Computed values

Crystal	Space group	Case	Method	Remark	Result
monoclinic Cs<sub>2</sub>CoSeSF	Cm	under uniaxial strain of -1% in the [11-20] direction	DFT-r2SCAN	doubtful	mean electron mass 0.92 m_e
tetragonal AlW<sub>7</sub>	P4/mmm	-	EAM (force field)	-	bulk modulus 246 GPa